transition-state theory on optB88-vdW//r2SCAN+rVV10 (no better than guessing on published processes) predicts that the initial uptake of HfCl4 after the inhibitor methanesulfonic acid (100 Pa; a layer with a one-molecule gap in each cell wherever it stays) on bare Cu(111) versus amorphous SiO2 with 4.1 OH per nm² (precursor at 10 Pa) (remark: r2SCAN+rVV10 missed its lab check on sticking probabilities; first steps on ideal surfaces, not a film's selectivity; one patch of a glass that a learned potential made; the slab has a lower form; this approach missed its lab check on selectivity; uptake on Cu(111) is rough; uptake on SiO2 may be too low) has a log10(R_Cu(111)/R_SiO2) for uptake at 150 °C of 0.3 and a log10(R_Cu(111)/R_SiO2) for uptake at 250 °C of 0.9.